Simulation summary

Crystal	Space group	Case	Theory	Remark	Result
O vacancy near the interface of m-HfO2(001) on a-SiO2	-	1.5 Å from interface 1, on the monoclinic HfO2 side	DFT-HSE06	one site in one model; this method missed its lab check	E(+2/+1) − Ev, m-HfO2 3.39 eV; E(+1/0) − Ev, m-HfO2 3.98 eV; E(0/-1) − Ev, m-HfO2 5.43 eV
cubic Cu (copper)	Fm-3m	[1-10]-oriented step edge on the (110) face, one atomic layer in height, derived from (7 7 -1) without reconstruction, steps separated by terraces of width 12.5 Å	r2SCAN+rVV10 on rescaled PBEsol geometries	this method missed its lab check; not converged with the slab's thickness or the k-mesh	energy to form one repeat length of step edge 16 meV; formation energy per unit length of step edge 6.4 meV/Å